{"compound": "KAlTe₂", "space_group": "I4/mcm", "system": "-1% isotropic strain within the (001) plane", "method": "PBEsol", "lowest zone-center optical phonon frequency (negative if imaginary) [cm-1]": 61.12, "ε∞ (isotropic average)": 6.787, "mean long-wavelength refractive index": 2.605}
{"compound": "ordered GaTe₀.₂₅Se₀.₇₅", "space_group": "P3m1", "method": "PBE+D3(BJ)", "lowest zone-center optical phonon frequency (negative if imaginary) [cm-1]": 22.59}
{"compound": "beta-CoAl", "system": "-1% isotropic strain within the (001) plane", "method": "PBE", "lowest zone-center optical phonon frequency (negative if imaginary) [cm-1]": 333.2}
{"compound": "Al₂O₃", "space_group": "R3m", "system": "-1% isotropic strain within the (0001) plane", "method": "rigid-ion Morse (force field)", "lowest zone-center optical phonon frequency (negative if imaginary) [cm-1]": 175.6}
{"compound": "ordered AgBr₀.₇₅Cl₀.₂₅", "space_group": "Pm-3m", "method": "PBEsol", "lowest zone-center optical phonon frequency (negative if imaginary) [cm-1]": 25.97}
{"compound": "tetradymite-type Sb₂SeTe₂", "system": "+1.6% isotropic strain within the (0001) plane", "method": "PET-OMAD-S+D3(BJ) (machine-learned potential)", "lowest zone-center optical phonon frequency (negative if imaginary) [cm-1]": 55.58}
{"compound": "ordered Sc₀.₆Ga₀.₄N", "space_group": "I4/mmm", "method": "r²SCAN", "lowest zone-center optical phonon frequency (negative if imaginary) [cm-1]": -29.57}
{"compound": "CaPd₅", "space_group": "P6/mmm", "system": "-1.6% isotropic strain within the (0001) plane", "method": "SevenNet-0 (machine-learned potential)", "lowest zone-center optical phonon frequency (negative if imaginary) [cm-1]": -30.40}
{"compound": "In3SbP2", "space_group": "I-4m2", "system": "-0.5% biaxial strain in the (110) plane", "method": "WC", "lowest zone-center optical phonon frequency (negative if imaginary) [cm-1]": 37.29}
{"compound": "Ta₂WCrP₄", "space_group": "P3m1", "method": "SevenNet-l3i5 (machine-learned potential)", "lowest zone-center optical phonon frequency (negative if imaginary) [cm-1]": 83.30}
{"compound": "MgZn₂Te₃", "space_group": "Imm2", "system": "+3% isotropic strain within the (001) plane", "method": "PBEsol", "lowest zone-center optical phonon frequency (negative if imaginary) [cm-1]": 52.24}
{"compound": "cubic GaAs", "system": "-1.5% isotropic strain within the (110) plane", "method": "GFN1-xTB (tight binding)", "lowest zone-center optical phonon frequency (negative if imaginary) [cm-1]": 215.6}
{"compound": "TiTaVN₃", "space_group": "Imm2", "method": "PET-OMat-S (machine-learned potential)", "lowest zone-center optical phonon frequency (negative if imaginary) [cm-1]": -103.1}
{"compound": "Sc₂GaN₃", "space_group": "I4/mmm", "system": "-3.6% uniaxial deformation along [001]", "method": "PBE", "lowest zone-center optical phonon frequency (negative if imaginary) [cm-1]": -65.53}
{"compound": "BaSnO₂", "space_group": "Pma2", "method": "rev-vdW-DF2", "lowest zone-center optical phonon frequency (negative if imaginary) [cm-1]": -216.9}
{"compound": "wurtzite CdS", "method": "PBEsol", "lowest zone-center optical phonon frequency (negative if imaginary) [cm-1]": 41.84}
{"compound": "ordered Ga₀.₅Al₀.₅As₀.₅Sb₀.₅", "space_group": "R3m", "method": "PET-OMat-S+D3(BJ) (machine-learned potential)", "lowest zone-center optical phonon frequency (negative if imaginary) [cm-1]": 46.26}
{"compound": "half-Heusler NbFeSb", "system": "shear strain of +4.5% between the [001] and [110] directions", "method": "PBEsol", "lowest zone-center optical phonon frequency (negative if imaginary) [cm-1]": 208.3}
{"compound": "Ta₂NiS₅", "space_group": "Cmcm", "method": "PET-OMAD-S+D3(BJ) (machine-learned potential)", "lowest zone-center optical phonon frequency (negative if imaginary) [cm-1]": 42.59}
{"compound": "InAl3O6", "space_group": "R-3", "method": "PBE", "lowest zone-center optical phonon frequency (negative if imaginary) [cm-1]": 131.6}
{"compound": "MoSeTe", "system": "isolated sheet, strained +1% along both in-plane axes", "method": "PBEsol", "lowest zone-center optical phonon frequency (negative if imaginary) [cm-1]": 137.0}
{"compound": "InBr", "system": "isolated sheet", "method": "PBE", "lowest zone-center optical phonon frequency (negative if imaginary) [cm-1]": 22.06}
{"compound": "WNi", "space_group": "P4/mmm", "method": "PBEsol", "lowest zone-center optical phonon frequency (negative if imaginary) [cm-1]": 174.7}
{"compound": "Ge₃C", "space_group": "C2/m", "method": "r²SCAN", "lowest zone-center optical phonon frequency (negative if imaginary) [cm-1]": 105.2}